{"compound": "Ba2GaBi5", "space_group": "I4mm", "system": "Al substituting for Ga, 1 in 4", "method": "optB88-vdW", "remark": "doubtful: it includes the strain energy of another functional's geometry", "substitution energy [eV]": 0.3}
{"compound": "cubic Ti-Ni compound Ti2Ni", "space_group": "Fd-3m, No. 227", "system": "As_{Ni}, 1-in-8 replacement", "method": "MACE-MPA-0 (machine-learned potential)", "substitution energy [eV]": -1.1}
{"compound": "bixbyite In2O3", "space_group": "Ia-3, No. 206", "system": "Lu_{In} (site 1 of 2), 1-in-16 replacement", "method": "DFT (LDA)", "remark": "doubtful: it includes the strain energy of another functional's geometry", "substitution energy [eV]": -4.6}
{"compound": "tetragonal SrHfO3", "system": "Mn_{Hf}, 1-in-6 replacement", "method": "DFT-r2SCAN", "remark": "doubtful", "substitution energy [eV]": 5.3}
{"compound": "LiAuP2", "space_group": "C2/m", "system": "Cd substituting for Au, 1 in 12", "method": "DFT-r2SCAN", "remark": "doubtful", "substitution energy [eV]": 0.8}
{"compound": "hexagonal Ta2N", "space_group": "P-31m, No. 162", "system": "Ag_{Ta}, 1-in-18 replacement", "method": "DFT-r2SCAN", "substitution energy [eV]": 3.4}
{"compound": "Ga5Al2As5Sb2", "space_group": "P1", "system": "Sn substituting for Ga (site 1 of 5), 1 in 10", "method": "PET-OMat-S (machine-learned potential)", "substitution energy [eV]": 0.8}
{"compound": "rhombohedral strontium indium tin oxide SrIn2SnO6", "space_group": "R3, No. 146", "system": "Rb_{Sr}, 1-in-4 replacement", "method": "DFT-PBEsol", "substitution energy [eV]": 5.3}
{"compound": "Sc8As3Se4", "space_group": "C2/m", "system": "Ga substituting for As (site 2 of 2), 1 in 6", "method": "DFT-HSE06", "remark": "doubtful: it includes the strain energy of another functional's geometry", "substitution energy [eV]": 2.1}
{"compound": "cubic Nb-Mo compound Nb9Mo7", "space_group": "Pm-3m, No. 221", "system": "Pb_{Mo} (site 2 of 3), 1-in-14 replacement", "method": "DFT-PBEsol", "substitution energy [eV]": 1.4}
{"compound": "tetragonal copper chromium selenide CuCr2Se4", "space_group": "I41/amd, No. 141", "system": "Bi_{Cu}, 1-in-4 replacement", "method": "DFT (LDA)", "remark": "doubtful: it includes the strain energy of another functional's geometry", "substitution energy [eV]": 1.5}
{"compound": "orthorhombic Hf-Ga compound Hf5Ga", "space_group": "Cmmm, No. 65", "system": "Li_{Ga}, 1-in-6 replacement", "method": "mBEEF", "remark": "doubtful: it includes the strain energy of another functional's geometry", "substitution energy [eV]": 2.0}
{"compound": "In4Al4P5Sb3", "space_group": "Pm", "system": "Ge substituting for P (site 4 of 5), 1 in 10", "method": "MS2", "remark": "doubtful: it includes the strain energy of another functional's geometry", "substitution energy [eV]": 1.2}
{"compound": "tetragonal titanium rhodium zinc germanide TiRh4Zn2Ge", "space_group": "P4/mmm, No. 123", "system": "Si_{Ge}, 1-in-4 replacement", "method": "DFT-HSE06", "substitution energy [eV]": -0.6}
{"compound": "Au7Ag2", "space_group": "P-31m", "system": "Cd substituting for Au (next to 6 Ag and 6 Au), 1 in 21", "method": "SevenNet-l3i5 (machine-learned potential)", "substitution energy [eV]": -0.3}
{"compound": "monoclinic molybdenum silicide Mo5Si3", "space_group": "C2/c, No. 15", "system": "Hf_{Mo} (15-fold site), 1-in-20 replacement", "method": "rev-vdW-DF2", "remark": "doubtful: it includes the strain energy of another functional's geometry", "substitution energy [eV]": -0.9}
{"compound": "hexagonal zirconium silicide Zr5Si4", "space_group": "P63/mcm, No. 193", "system": "Ge_{Si} (13-fold site), 1-in-16 replacement", "method": "vdW-DF-cx", "remark": "doubtful: it includes the strain energy of another functional's geometry", "substitution energy [eV]": 0.0}
{"compound": "tetragonal indium aluminum phosphide InAl3P4", "space_group": "P-4m2, No. 115", "system": "Pb_{In}, 1-in-4 replacement", "method": "MACE-MPA-0 (machine-learned potential)", "substitution energy [eV]": 1.4}
{"compound": "triclinic barium lanthanum ruthenium oxide Ba2LaRuO6", "space_group": "P-1, No. 2", "system": "Si_{Ru}, 1-in-4 replacement", "method": "DFT-r2SCAN", "remark": "not the ground state", "substitution energy [eV]": -3.0}
{"compound": "HfPdSi", "space_group": "Pnma", "system": "As substituting for Si, 1 in 8", "method": "DFT-r2SCAN", "substitution energy [eV]": 0.1}
{"compound": "orthorhombic Ta-W-Mo compound TaW3Mo4", "space_group": "Pmmm, No. 47", "system": "substitutional vanadium impurity at the W site (site 2 of 2), 1-in-12 replacement", "method": "PET-OMAD-S (machine-learned potential)", "substitution energy [eV]": -0.2}
{"compound": "tetragonal Nb-Ir-Co compound NbIrCo2", "space_group": "P4/mmm, No. 123", "system": "Mn_{Co}, 1-in-16 replacement", "method": "DFT-r2SCAN", "remark": "doubtful", "substitution energy [eV]": -1.0}
{"compound": "monoclinic In6GaPAs6", "space_group": "Cm, No. 8", "system": "Sn_{As} (site 2 of 6), 1-in-18 replacement", "method": "DFT-PBEsol", "substitution energy [eV]": 1.3}
{"compound": "tetragonal rhodium nickel phosphide RhNiP", "space_group": "P4/nmm, No. 129", "system": "Al_{Ni}, 1-in-8 replacement", "method": "DFT-PBEsol", "substitution energy [eV]": 1.7}